DFT results

monoclinic ZrO2, pair made of a substitutional Sr impurity at the Zr site and a substitutional N impurity at the O site, charge +2, spin 1/2, on the O site with 3 Zr at a mean 2.09 Å, about C1 symmetry, nucleus: Zr with 7 O at 2.01 to 2.32 Å and 1 N at 2.63 Å, 2.63 Å from the atom with the most spin by r2SCAN on HSE06 geometries => CQ(⁹¹Zr) 52.8 MHz, atomic spin population (Voronoi partitioning) 0.000 electrons
AlN, pair made of a missing Al atom and a substitutional Zr impurity at the Al site, charge -1, spin 1/2, about C1 symmetry, nucleus: Zr with 5 N at 1.93 to 2.52 Å, part of the defect, 4.27 Å from the atom with the most spin by PBEsol on HSE06 geometries (remark: the sign means little, as η is near 1) => CQ(⁹¹Zr) -41.0 MHz
HfO2 (space group Pca21), Si on Hf's site next to Zr on Hf's site, charge +1, spin 1/2, about C1 symmetry, nucleus: Zr with 7 O at 2.00 to 2.71 Å, part of the defect, 2.71 Å from the atom with the most spin by DD-PBE0 on HSE06 geometries (remark: the electron may be partly the host's own) => CQ(⁹¹Zr) -49.9 MHz, atomic spin population (Voronoi partitioning) -0.002 electrons
HfZrO4 (space group Pc), pair made of a substitutional Y impurity at the Hf site and a substitutional Al impurity at the Zr site, polar orthorhombic phase, Hf and Zr in alternate (001) planes, charge -1, spin 1/2, about C1 symmetry, nucleus: Zr with 7 O at 2.02 to 2.40 Å, 2.4 Å from the atom with the most spin by r2SCAN on HSE06 geometries (remark: this charge is never the stable one) => CQ(⁹¹Zr) -33.9 MHz, atomic spin population (Voronoi partitioning) -0.011 electrons
ZrSiO4 (space group I41/amd), vacancy of O next to interstitial H, charge 0, spin 1/2, about Cs symmetry, nucleus: Zr with 7 O at 2.09 to 2.30 Å and 1 H at 2.36 Å, 3.76 Å from the atom with the most spin by r2SCAN on HSE06 geometries (remark: not checked against measurements; this charge is never the stable one) => CQ(⁹¹Zr) -41.1 MHz